DFT results

compound & case & theory & remark & C_Q(¹⁷O) [MHz] & asymmetry ηQ of the quadrupole coupling tensor \\
\hline
a-InGaZnO4 & O atom (bonded to 1 In and 2 Ga; 2.99 Å from the defect) at an O vacancy (charge +2; the missing O was bonded to 1 Ga and 3 Zn; nearest metals Zn at 2.1 Å, Zn at 2.6 Å, Zn at 2.7 Å, Ga at 2.9 Å and In at 3.5 Å) & r2SCAN & such values missed their lab check; a learned potential made the glass & 5.80 & 0.67 \\